formula	symmetry	method	remark	energy of formation [eV/atom]
trigonal MoGe₃S₄Se₄	P3m1, No. 156	DFT (LDA)	doubtful: it includes the strain energy of another functional's geometry	-0.31